First-principles data

r2SCAN+SOC gives a neutral vacant indium site in ordered Mg2.5Zn0.5In [#12] (cell size N_atoms = 32) a density of states within about 0.4 eV of the Fermi level of 0.380 states/eV per atom.

GGA-PBEsol gives Mn5ZnGa4 [P4/mmm] a lattice constant a of 2.677 Å and a lattice constant c of 17.72 Å.

GGA-PBEsol predicts that a neutral vacant barium site (site 1 of 2) in Ba3O9Sb2Y [#164] (cell size N_atoms = 30) has a density of states within about 0.4 eV of the Fermi level of 0.049 states/eV per atom.

PET-OMat-S (machine-learned potential) predicts that AlMoRu [#107] has a shear modulus (Hill average) of 116.0 GPa, a Young's modulus (Hill average) of 294.2 GPa, an elastic constant C11 of 356.5 GPa, an elastic constant C12 of 132.3 GPa, an elastic constant C13 of 162.1 GPa and an elastic constant C33 of 281.8 GPa.

PET-OMAD-S (machine-learned potential) gives AlGa3La [#107] (remark: doubtful: it relaxed to a cell whose proportions differ from the given one's by over 8%) a lowest optical phonon at the zone centre (negative if imaginary) of 36.94 cm⁻¹.

GGA-PBEsol predicts that C2SiW [#160] has a density of states within about 0.4 eV of the Fermi level of 0.418 states/eV per atom.

r2SCAN+D3(BJ)-ATM predicts that the (010) surface of La3Pt2Ge4 [C2/m] (4.3 Å film) has a work function of 3.9 eV.

HISS predicts that a slab model of the (001) surface of F8Ni2Pt (≈8-Å-thick layer with the outermost F substituted by Br, indices in the ordered crystal's lattice basis) has a magnetic moment of 0.4 μB/atom.

SevenNet-l3i5 (machine-learned potential) predicts that the (100) surface of Al4Co3Ni2Ru3 [#10] (18.2-Å-thick slab) has a surface energy of 2.1 J/m2.

M06-SX gives Br2FeH4O2 [#12] (remark: doubtful) a calculated widest gap near the Fermi level of 4.530 eV.

HSE predicts that SrNi4In2 [I4/mcm] has a density of states within about 0.4 eV of the Fermi level of 0.537 states/eV per atom.

r²SCAN predicts that a neutral vacant cobalt site in BiCo2GaNb2 [#122] (cell size N_atoms = 24) has a calculated widest gap near the Fermi level of 0.568 eV and a calculated gap between filled and empty levels of 0.000 eV.

GGA-PBEsol gives Au substituting for Pd in ScPdNi2 [P4/mmm] (1 in 8) a lattice constant a of 3.790 Å, a lattice constant c of 3.716 Å, a mean distance from the doped site to its 12 nearest neighbours of 2.681 Å and a change in volume per atom of 0.497 %.

HSE predicts that TiPt5P [P4/mmm] has a calculated band gap of 0.0 eV.

GGA-PBEsol predicts that AgCo3 [#187] has a lattice constant a of 2.580 Å, a lattice constant c of 8.380 Å, a density of 9.787 g/cm³, a mean distance to the nearest neighbour of 2.449 Å and a shortest distance between two atoms of 2.405 Å.

rMS-RPBEl gives N substituting for O (next to 2 Al and 2 Ga) in CuGa3Al2O8 [Imm2] (1 in 16) a net spin moment of the cell of 1 μB and a largest spin moment on one atom of 0.407 μB.

GGA-PBEsol predicts that the (100) surface of NbMn4P2 [P42/mnm] (16.7 Å film) (remark: doubtful) has a magnetic moment of 0.3 μB/atom.

PET-OMAD-S (machine-learned potential) gives AgBi2Pt [#164] an elastic constant C44 of 26.26 GPa, a Poisson's ratio (Hill average) of 0.363, a longitudinal speed of sound in a polycrystal of 2.972 km/s, a transverse speed of sound in a polycrystal of 1.379 km/s and an elastic Debye temperature of 160.8 K.

r2SCAN+rVV10 gives LaMo2O8Y [#119] a formation energy of -2.8 eV/atom.

r2SCAN+rVV10 predicts that an atomically thin sheet of AlNi5Se2 [#139] (1-layer) has a formation energy of -0.4 eV/atom.

PET-OMAD-S (machine-learned potential) gives Al3Pt3Ti2 [#59] a formation energy of -0.7 eV/atom.

r²SCAN gives a neutral nickel self-interstitial in Br4Cl2NiRb2 [#139] (cell size N_atoms = 36) (remark: doubtful: the moment doesn't fit the electron count, so bands are partly filled on this k-mesh) a net spin moment of the cell of 3.799 μB and a largest spin moment on one atom of 1.065 μB.

r²SCAN gives Ag5CdSr6Y3 [#12] (large pair separation) a shortest distance between the two Cd atoms of 5.659 Å.

vdW-DF3-opt1 predicts that Sc4SrZn5 [#123] has a density of states within about 0.2 eV of the Fermi level of 0.848 states/eV per atom.